{"formula": "ordered MoS1.5Se0.5", "case": "atomically thin sheet", "xc": "PET-MAD-S 1.6 (machine-learned potential)", "heat of formation [eV per atom]": -0.93}
{"formula": "CuFeCl4", "sg": "Cmmm, #65", "xc": "AM05", "remark": "doubtful: it relaxed to a cell whose proportions differ from the given one's by over 8%", "net spin moment [μ_B/atom]": 0.73}
{"formula": "GaBP2", "sg": "P3m1, #156", "case": "(0001) biaxial strain, ε = +2%", "xc": "LDA", "volume [Å^3/atom]": 15.8}
{"formula": "ZnHgF3", "sg": "R-3c, #167", "xc": "SevenNet-l3i5 (machine-learned potential)", "remark": "without LO-TO splitting", "highest optical phonon frequency at Γ [cm^-1]": 455}
{"formula": "Eu4Ag3InAs4", "sg": "P-6m2, #187", "xc": "MACE-MPA-0 (machine-learned potential)", "elastic stiffness constant C44 [GPa]": 21.91}
{"formula": "Fe3Co2Ni", "sg": "Cmmm, #65", "xc": "PBE", "net spin moment [μ_B/atom]": 2.02}
{"formula": "K2CrO4", "sg": "Cmcm, #63", "lab value": "K2CrO4 (Pnma): formation enthalpy = -1414 kJ/mol, or -2.094 eV/atom", "xc": "PBEsol", "heat of formation [eV per atom]": -2.04}
{"formula": "AuLiBrI", "sg": "P3m1, #156", "xc": "PET-MAD-S 1.6+D3(BJ) (machine-learned potential)", "lowest optical-branch frequency at the BZ center (negative for an imaginary mode) [cm^-1]": -36.87}
{"formula": "NiAgIn", "sg": "P6_3/mmc, #194", "xc": "PBE", "density [g/cc]": 9.142, "mean NN distance [Å]": 2.700, "lattice parameter a [Å]": 4.589, "c [Å]": 5.604, "⟨dNN⟩ (Ag site, 11-fold coordination) [Å]": 2.867}
{"formula": "WAl2", "sg": "Fm-3m", "xc": "PBE", "density of states N(E) averaged over approximately EF ± 0.2 eV [states/eV per atom]": 1.152, "Fermi velocity averaged over the Fermi surface [10⁵ m/s]": 3.758}
{"formula": "rutile TiO2", "sg": "P4_2/mnm, #136", "case": "under biaxial strain of +2.25% in the (001) plane, other dimensions fixed", "xc": "GFN1-xTB (tight binding)", "E(ε) − E(0) [meV atom⁻¹]": 7.962, "average in-plane stress (tensile positive) [GPa]": 5.710}
{"formula": "InGaAlP3", "sg": "P3m1", "case": "+2% biaxial strain in the (0001) plane, other dimensions held", "xc": "PBE", "theoretical direct band gap [eV]": 1.054}
{"formula": "HfSSe", "sg": "P3m1, #156", "xc": "SevenNet-0+D3(BJ) (machine-learned potential)", "elastic stiffness constant C44 [GPa]": 14.95}
{"formula": "Fe4Ni", "sg": "Fmmm, #69", "case": "(001) biaxial strain, ε = -2%", "xc": "PET-OMat-S (machine-learned potential)", "volume [Å^3/atom]": 11.1}
{"formula": "AuAg2Sn", "sg": "Pmm2, #25", "case": "(010) biaxial strain, ε = +1.6%", "xc": "SCAN", "density of states N(E) averaged over approximately EF ± 0.2 eV [states/eV per atom]": 0.287}
{"formula": "rock-salt GeS", "sg": "Fm-3m", "lab value": "GeS (orthorhombic distorted rocksalt, Pnma): band gap = 1.7 eV", "xc": "GW (G₀W₀@PBE)", "remark": "doubtful: the gap is so narrow that the bands may be crossed or inverted", "theoretical energy gap [eV]": 0.10}